compound, space group, functional, result, experimental value
NdBi2O4Br, "P4/mmm, No. 123", DFT (PBE), mass per unit volume 7.83 g/cc, -
MgSbO3(OH), "Pm, No. 6", r2SCAN meta-GGA, mass per unit volume 5.11 g/cc; decomposition energy ΔEd (compound minus competing phases) 32 meV/atom; atomisation energy per atom 4.46 eV per atom, -
Sr2CoAl2O7, "P-42_1m, No. 113", r2SCAN meta-GGA, mass per unit volume 3.93 g/cc; decomposition energy ΔEd (compound minus competing phases) 87 meV/atom; atomisation energy per atom 5.65 eV per atom, -
SrLu2PtO5, "P4/mbm, No. 127", r2SCAN+rVV10, mass per unit volume 10.19 g/cc; decomposition energy ΔEd (compound minus competing phases) 66 meV/atom; atomisation energy per atom 6.47 eV per atom, -
BaRu4P4, "Cmmm, No. 65", r2SCAN+rVV10, mass per unit volume 5.71 g/cc; atomisation energy per atom 5.55 eV per atom; total density of states (TDOS) at EF 0.51 per eV per atom, -
U2BeSi, "Pmn2_1, No. 31", r2SCAN meta-GGA, mass per unit volume 11.90 g/cc; atomisation energy per atom 5.02 eV per atom; total density of states (TDOS) at EF 0.87 per eV per atom, -
Pb2YbF6, "P-62m, No. 189", r2SCAN meta-GGA, mass per unit volume 8.98 g/cc; decomposition energy ΔEd (compound minus competing phases) 39 meV/atom; atomisation energy per atom 4.52 eV per atom; total density of states (TDOS) at EF 0.69 per eV per atom, -
RbAlF4, "P4/mbm, No. 127", r2SCAN meta-GGA, mass per unit volume 3.81 g/cc; atomisation energy per atom 4.96 eV per atom, -
Ba2La2Cu2Tc2O11, "P4/mmm, No. 123", r2SCAN+rVV10, mass per unit volume 7.05 g/cc; decomposition energy ΔEd (compound minus competing phases) 14 meV/atom; atomisation energy per atom 5.92 eV per atom; total density of states (TDOS) at EF 0.12 per eV per atom, -
SnBi2, "R-3m, No. 166", r2SCAN meta-GGA, mass per unit volume 8.01 g/cc; decomposition energy ΔEd (compound minus competing phases) 36 meV/atom; atomisation energy per atom 2.57 eV per atom; total density of states (TDOS) at EF 0.12 per eV per atom, -
NaFe2O3, "P-1, No. 2", r2SCAN meta-GGA, mass per unit volume 4.91 g/cc; decomposition energy ΔEd (compound minus competing phases) 61 meV/atom; atomisation energy per atom 4.77 eV per atom, -
K2LiMgH6, Fm-3m, r2SCAN meta-GGA, mass per unit volume 1.49 g/cc; decomposition energy ΔEd (compound minus competing phases) 209 meV/atom; total density of states (TDOS) at EF 0.28 per eV per atom, -
Nb2CuC, P63/mmc, r2SCAN+rVV10, mass per unit volume 7.84 g/cc; decomposition energy ΔEd (compound minus competing phases) 199 meV/atom; atomisation energy per atom 6.59 eV per atom; total density of states (TDOS) at EF 0.64 per eV per atom, -
Rb3U2Cl9, "R-3c, No. 167", r2SCAN+rVV10, mass per unit volume 4.03 g/cc; decomposition energy ΔEd (compound minus competing phases) 88 meV/atom; atomisation energy per atom 4.16 eV per atom, -
CaF2, "P6_3/mmc, No. 194", DFT (PBE), mass per unit volume 3.34 g/cc; atomisation energy per atom 5.12 eV per atom, "CaF2 (Fm-3m): cohesive energy = 370 kcal/mol (total bonding energy per mole of formula units); CaF2 (cubic, Fm-3m): density = 3.18 g/cm³ (293 K)"
LiTi2Cl6, "Fdd2, No. 43", DFT (PBE), mass per unit volume 2.65 g/cc; decomposition energy ΔEd (compound minus competing phases) 53 meV/atom; atomisation energy per atom 3.93 eV per atom, -
ordered HgIn0.5Ga1.5Te4, "C2, No. 5", r2SCAN+rVV10, mass per unit volume 6.36 g/cc; decomposition energy ΔEd (compound minus competing phases) 2 meV/atom; atomisation energy per atom 2.73 eV per atom, -
KBiO2, "C2/c, No. 15", DFT (PBE), mass per unit volume 5.71 g/cc; decomposition energy ΔEd (compound minus competing phases) -38 meV/atom; atomisation energy per atom 3.78 eV per atom, -
WOBr3, "C2/m, No. 12", r2SCAN+U+rVV10, mass per unit volume 5.75 g/cc; decomposition energy ΔEd (compound minus competing phases) -33 meV/atom, WOBr3 (phase not stated): density = 5.87 g/cm³
Gd2Cu4GeSi3, P4mm, r2SCAN+rVV10, mass per unit volume 7.59 g/cc; decomposition energy ΔEd (compound minus competing phases) 1 meV/atom; atomisation energy per atom 4.97 eV per atom; total density of states (TDOS) at EF 0.24 per eV per atom, -
Fe3NiN, P4/mmm, DFT (PBE), mass per unit volume 7.45 g/cc; decomposition energy ΔEd (compound minus competing phases) 39 meV/atom; atomisation energy per atom 5.00 eV per atom; total density of states (TDOS) at EF 0.52 per eV per atom, -
Cs3Co4O8, "P1, No. 1", r2SCAN+U, mass per unit volume 4.54 g/cc; decomposition energy ΔEd (compound minus competing phases) 55 meV/atom, -
Li2NiCoO4, "P-1, No. 2", r2SCAN+U, mass per unit volume 4.97 g/cc; decomposition energy ΔEd (compound minus competing phases) 7 meV/atom, -
LuNi4Au, F-43m, r2SCAN meta-GGA, mass per unit volume 12.51 g/cc; decomposition energy ΔEd (compound minus competing phases) 4 meV/atom; atomisation energy per atom 4.77 eV per atom; total density of states (TDOS) at EF 0.86 per eV per atom, -